formula, case, method, net spin on all the Nb atoms [electrons], net spin on all the Si atoms [electrons]
diamond cubic Si, "substitutional niobium impurity (NbSi), q = -1, S = 1, ~Td", HSE06 hybrid DFT, 1.46, 0.54